C₂Cr₃N (No. 189), (10-11) surface plane, ISPIN = 1; r²SCAN; WF 4.62 eV
Rh₂Si (No. 189), (10-10) surface plane; r²SCAN; WF 4.79 eV
B₄NbY (No. 55), (211) surface plane; r²SCAN; WF 3.84 eV
Hf2Zr2CN3 (R-3m), (01-15) surface; r²SCAN; WF 3.08 eV
Mo₂RuTiU₈ (No. 47), (112) surface plane; DFT-LDA; WF 4.06 eV
B₄CoLi (No. 55), (021) surface plane; r²SCAN; WF 4.43 eV
delta′-NbN (P63/mmc), (20-21) surface; r²SCAN; WF 3.67 eV; vs expt.: NbN (phase not stated): work function 3.92 eV
ordered W₀.₅Mo₀.₅Tc (No. 225), (211) surface plane; r²SCAN; WF 4.35 eV
Na6Ti7O14 (R-3), (0001) surface; r²SCAN; WF 2.78 eV
Ge₃N₂Sr₄ (No. 11), (001) surface plane; r2SCAN+rVV10; WF 3.15 eV
monoclinic OTi, (010) surface plane; r²SCAN; WF 2.67 eV; vs expt.: OTi (phase not stated): work function 4.7 eV (photoemission spectroscopy)
Ac₃C₄ (No. 65), (021) surface plane; r²SCAN; WF 2.35 eV